First-principles data

RPBE//rev-vdW-DF2 gives the reaction AlH(Me-amd)* → AlH* + Me-amd* on Al/Cu-terminated η2-CuAl(001) (axes b < c < a) (Me-amd: N,N'-dimethylacetamidinate) (remark: this method puts whole depositions too far uphill) a ΔE_rxn (species adsorbed separately) of -0.21 eV.
ωB97M-V//ωB97X-D3(BJ) gives the homogeneous gas reaction in which TaF5 and In(CH3)3 swap ligands to yield Ta(CH3)F4 and In(CH3)2F (remark: not checked against measurements) an enthalpy of the singlet transition state for step 2 of 2 relative to the separated reactants at 298 K of -61.4 kJ mol⁻¹.
harmonic transition-state theory on rev-vdW-DF2 gives the surface reaction MoO2I2_ads → MoO2I_ads + I_ads on Mo(321) with 7.2 × 10¹⁴ cm⁻² of preadsorbed CO (1.11 nm² cell) (remark: this method missed its lab check on clean surfaces' barriers; the layer rearranges into a higher form than its reference, and a lower one may exist; it may split as it lands; the saddle has no imaginary mode on a rigid slab; the surface itself rearranges; may be too fast, as any rise to the separated fragments isn't counted) a decadic logarithm of the forward rate coefficient in s⁻¹ at 200 °C of 11.3, a decadic logarithm of the forward rate coefficient in s⁻¹ at 300 °C of 11.4 and a decadic logarithm of the forward rate coefficient in s⁻¹ at 400 °C of 11.6.
optB86b-vdW on r2SCAN geometries predicts that Al at the N position in TaN (tantalum mononitride) (space group No. 189) (rich limits set by the pure elements or spontaneous vacancies, ignoring other compounds) (remark: not checked against measurements; may not be converged with the cell's size) has a dissolution energy of Al from bulk Al (Ta-rich) of 6.15 eV and a dissolution energy of Al from bulk Al (N-rich) of 8.83 eV.
ωB97M-V/SMD//B3LYP-D4 predicts that the aqueous cleavage of the Si-N bond of Si(NH2)2(OH)-NHSiH3 (a cluster model of silicon nitride) by HF (4 further explicit waters, etchant at 1 mol/L, associative path) (remark: this method missed its lab check; the change with temperature is unreliable; probably overstates the barrier, as another protonated group would leave first; ωB97M-V's Si-N barriers are far below those from measured etch rates) has a Gibbs energy of activation at 80 °C taken as the largest increase from the reactants or any preceding minimum of 57.7 kJ mol⁻¹ and a per-bond log10 TST rate (rate in s⁻¹) for 1 M etchant at T = 80 °C of 4.3.
r2SCAN-D4/SMD//B3LYP-D4 gives the aqueous cleavage of the Si-O bond of SiF3-OHf(OH)3 (a cluster model of a silicate of Hf) by HF with H3O⁺ (3 further explicit waters, etchant at 1 mol/L, its parts already together, associative path) (remark: this method missed its lab check; the metal has fewer neighbors than in many solids, so may react far more easily than its film; the metal may hold too few waters; forms with a further bridge, which can be much lower, were left out) a Gibbs energy of activation at 25 °C taken as the largest increase from the reactants or any preceding minimum of 38.7 kJ mol⁻¹ and a log10 of the per-bond transition state theory rate in s⁻¹ at 25 °C with 1 M preformed etchant complex of 6.0.
r2SCAN+rVV10 predicts that a top Hf atom (originally bonded to 6 F; already out on the surface, 6.3 Å from its lattice site) carrying 2 acnac (the surface has 2 F fewer; acnac = 4-iminopent-2-en-2-olate) on surface-fluorinated monoclinic HfO2(-111) (F coverage: 18.3 atoms/nm²) (in a rebuilt form of the surface, 1.31 nm² cell) (remark: the surface has many rebuilt forms, and lower ones may exist; the surface is metastable, as it has a lower form) has a Hf Bader charge of 2.74 e, a total Bader charge of the ligands of -1.02 e, an outward atomic displacement of Hf of -0.26 Å, a minimum Hf-surface bond length of 2.18 Å and a no. of Hf-surface bonds left of 3.
HSE06 gives Sc at the Sn position in tetragonal rutile stannic oxide (charge 0, spin 1/2, about Cs symmetry, nucleus: Sn with 6 O at 2.05 to 2.07 Å, 4.84 Å from the atom with the most spin, mean of 2 alike) a spin density integrated over the atom's Voronoi cell of 0.000 electrons and a d-orbital spin population in the atom's PAW sphere of 0.001 electrons.
r²SCAN gives an O atom (bonded to 4 Ga; 3.73 Å from the defect) at interstitial H (charge -1; as H on metal; nearest metals Ga at 1.7 Å, Zn at 1.7 Å, Ga at 3.0 Å, Ga at 3.1 Å and Ga at 3.2 Å) in amorphous Ga-Zn oxide (Ga:Zn = 5:1) (remark: such values missed their lab check; a learned potential made the glass; usually not the lowest form at this charge; includes a lasting rearrangement of the glass) a C_Q(¹⁷O) of -2.12 MHz and an EFG asymmetry parameter η of 0.86.
rev-vdW-DF2 predicts that bond cleavage in CH3OH* to yield CH2OH* and H* on Ru(0001) with an acetylacetonate adlayer of 2.5 ligands nm⁻² (1.59 nm² cell, acac: acetylacetonate) (remark: this method missed its lab check on clean surfaces' barriers; the barrier may be too high, as the path starts above the reactants' lowest state; the clean surface's cell may differ in width) has a TS energy shift, covered minus clean surface, gas-referenced of 0.43 eV.
HSE06 gives N on the B site in h-boron nitride (space group No. 194) (at the measured lattice, charge +1, spin 1/2, about D3h symmetry, nucleus: N with 3 N at 1.38 Å, part of the defect and with the most spin) a ¹⁴N principal hyperfine coupling constant (smallest in magnitude) of 6.05 MHz, a ¹⁴N HFC principal value Aii (second largest in magnitude) of 6.05 MHz, a ¹⁴N hyperfine A-tensor eigenvalue with the largest absolute value of 104 MHz and a core-polarization contribution to the ¹⁴N isotropic hyperfine coupling constant of -33.9 MHz.
HSE06 gives an Ir interstitial in α-aluminum oxide (space group No. 167) (in its lowest form at each charge) (remark: not checked against measurements) a relaxation volume in charge state +2 with the Fermi level at the valence band maximum of 19.0 Å³ and an Ω_rel for q = +2 with EF at the conduction-band minimum of 35.4 Å³.
LDA predicts that the antipolar Pbca phase of Hf0.5Zr0.5O2 with Ca substituted on 6.25% of the cation sites and 3.12% of the O sites vacant for charge compensation (clamped to the polar phase's (111) plane at -2% biaxial strain, in its own lowest orientation, one quasi-random Hf15Zr15Ca2O62 cell) (remark: not checked against measurements) has a smallest of the three pseudocubic lattice parameters of 4.954 Å, a bpc (apc ≤ bpc ≤ cpc) of 5.034 Å and a longest pseudocubic lattice parameter of 5.171 Å.
r²SCAN predicts that an H atom (of a hydroxyl; nearest O at 0.970 and 2.04 Å; its O has Zn at 1.96 Å (which has 5 O), Zn at 2.08 Å (4 O)) at interstitial H (charge -1; as a hydroxyl; nearest metals Ga at 2.5 Å, Zn at 2.6 Å, Zn at 2.8 Å, Zn at 2.8 Å and Ga at 3.1 Å) in amorphous gallium zinc oxide with an atomic Ga:Zn ratio of 1:1 (remark: such values missed their lab check, which had only other elements; a learned potential made the glass; metals trap two of the electrons; includes a lasting rearrangement of the glass) has a quadrupolar coupling C_Q(²H) of 0.278 MHz and an EFG asymmetry parameter η of 0.08.
r²SCAN predicts that an O atom (bonded to 1 Ga and 2 Zn at 1.83 to 2.00 Å) in amorphous Ga-Zn oxide (Ga:Zn = 1:2) (defect-free, quenched sample 7) (remark: such values missed their lab check; a learned potential made the glass) has a C_Q(¹⁷O) of 3.27 MHz and an EFG asymmetry parameter η of 0.80.
r²SCAN gives B at the Al position adjacent to a N-site vacancy in wurtzite aluminum nitride (space group No. 186) (net spin 0 μB at charge +3 and 1 μB at charge +2) (remark: such values missed their lab check) a Franck–Condon relaxation energy in charge state +3 after a vertical transition from charge state +2 of 1.22 eV, a Huang–Rhys factor in charge state +3, starting from the geometry of charge state +2 of 34, an effective vibrational quantum ħΩ at charge +3 along the generalized coordinate Q between charge states +3 and +2 of 32 meV, a Franck–Condon relaxation energy in charge state +2 after a vertical transition from charge state +3 of 1.30 eV, a Huang–Rhys factor in charge state +2, starting from the geometry of charge state +3 of 33 and an effective vibrational quantum ħΩ at charge +2 along the generalized coordinate Q between charge states +3 and +2 of 35 meV.